{"formula": "Ba2NpNbO6", "sg": "C2/m", "xc": "r²SCAN+U", "volume per atom [Å3/atom]": 16}
{"formula": "Sr3SnBr8", "sg": "C222", "xc": "r²SCAN+rVV10", "conduction-band effective mass [m₀]": 1.30}